DFT results

Crystal	Case	Method	Remark	Result
clean (001) surface of C54-TiSi2	MoCl5 adsorbed on a full inhibitor layer of butylphosphonic acid (bound by BuPO3H2 → PC4H10O3* + H*; 3.8 per nm²), cell footprint 1.57 nm², gas pressure set to 10 Pa	transition-state theory on optB88-vdW//r2SCAN+rVV10	not checked against measurements; each molecule is taken to wait as the bound ion; the adsorbed precursor is ionized, so this holds only at about one per cell; the slab has a lower form; with estimated vibrations	log10 θ_mol,eq (fractional, non-reactive) at 400 °C 0.0
bare W(110)	ZrCl4 adsorbed on a full inhibitor layer of aniline (bound by aniline → C6H6N* + ½ H2; 2.0 per nm²), 1.48 nm² cell, gas at 10 Pa	transition-state theory on r2SCAN+rVV10	not checked against measurements; the reference layer relaxed to a lower form; with estimated vibrations	log10 θ_mol,eq (fractional, non-reactive) at 250 °C 0.0
a-Ta2O5 (4.7 OH/nm²)	H2 adsorbed on a full inhibitor layer of aniline (bound by aniline + OH* → C6H6N* + H2O; 3.9 per nm²), cell footprint 1.27 nm², gas pressure set to 10 Pa	transition-state theory on optB88-vdW//r2SCAN+rVV10	r2SCAN+rVV10 missed its lab check on layers' densities and losses; one patch of a glass that a learned potential made; the slab has a lower form	log10 θ_mol,eq (fractional, non-reactive) at 250 °C -8.9
TiN(111), with a full layer of O in the places of the next N, and H on one O in three	bis(dimethylamino)dimethylsilane adsorbed, 0.93 nm² cell, gas at 10 Pa	transition-state theory on rev-vdW-DF2//r2SCAN+rVV10	not checked against measurements	log10 θ_mol,eq (fractional, non-reactive) at 250 °C -4.7
bare Ru(0001) surface	H2 adsorbed on a full inhibitor layer of butanal (bound by butanal → C4H7O* + ½ H2; 3.8 per nm²), cell footprint 1.57 nm², gas pressure set to 10 Pa	transition-state theory on optB88-vdW//r2SCAN+rVV10	r2SCAN+rVV10 missed its lab check on layers' densities and losses; includes a rearrangement of the surface; the adsorbed molecule has a nearly broken bond	log10 θ_mol,eq (fractional, non-reactive) at 250 °C -9.8
methylated a-SiO2 slab modeling SiOCH, bearing 2.8 Si-CH3 groups and 1.4 OH groups per nm²	Si2H6 adsorbed, cell footprint 1.45 nm², gas pressure set to 10 Pa	transition-state theory on optB88-vdW//r2SCAN+rVV10	not checked against measurements; one patch of a glass that a learned potential made; the slab may have a lower form	log10 θ_mol,eq (fractional, non-reactive) at 250 °C -6.0
amorphous Si3N4 surface with 4.3 NH2 nm⁻² and 4.3 NH nm⁻²	MoO2Cl2 adsorbed on a full inhibitor layer of benzenethiol (bound by PhSH + NH2* → C6H5S* + NH3; 3.4 per nm²), less one molecule per cell,, cell footprint 1.16 nm², gas pressure set to 10 Pa	transition-state theory on optB88-vdW//r2SCAN+rVV10	not checked against measurements; one patch of a glass that a learned potential made; the slab has a lower form; with estimated vibrations	log10 θ_mol,eq (fractional, non-reactive) at 400 °C -4.8
bare Cu(111) surface	MoO2Cl2 adsorbed on a full inhibitor layer of ethanol (bound by EtOH → C2H5O* + ½ H2; 4.7 per nm²), cell footprint 1.48 nm², gas pressure set to 10 Pa	transition-state theory on rev-vdW-DF2//r2SCAN+rVV10	not checked against measurements; the inhibitors move aside, over an unknown barrier; with estimated vibrations	log10 θ_mol,eq (fractional, non-reactive) at 400 °C -3.5
amorphous TiO2 surface of 4.1 OH/nm² carrying the O-MoOF3* product of the MoOF4 step O-H* + MoOF4 → O-MoOF3* + HF	H2 adsorbed, cell footprint 1.46 nm², gas pressure set to 10 Pa	transition-state theory on r2SCAN+rVV10	not checked against measurements; one patch of a glass that a learned potential made; the reference surface relaxed to a lower form	log10 θ_mol,eq (fractional, non-reactive) at 250 °C -8.1
a-Al2O3 (7.2 OH/nm²)	1,2,4-triazole adsorbed, cell footprint 1.11 nm², gas pressure set to 10 Pa	transition-state theory on optB88-vdW//r2SCAN+rVV10	not checked against measurements; includes a surface proton's move; one patch of a glass that a learned potential made; the slab has a lower form	log10 θ_mol,eq (fractional, non-reactive) at 250 °C -0.1
2×1 reconstruction of the Si0.5Ge0.5 (100) surface terminated with one hydrogen per dimerized atom	Ge2H6 adsorbed, cell footprint 1.22 nm², gas pressure set to 10 Pa	transition-state theory on HSE06-D3(BJ)//r2SCAN+rVV10	not checked against measurements; one random arrangement of the alloy	log10 θ_mol,eq (fractional, non-reactive) at 250 °C -7.1
bare Mo(110)	MoO2Cl2 adsorbed on a full inhibitor layer of 1,3-dimethylimidazol-2-ylidene (bound by IMe → C5H7N2* + ½ H2; 2.6 per nm²), less one molecule per cell,, 1.54 nm² cell, gas at 10 Pa	transition-state theory on optB88-vdW//r2SCAN+rVV10	not checked against measurements; its electronic state is in doubt; with estimated vibrations	log10 θ_mol,eq (fractional, non-reactive) at 400 °C 0.0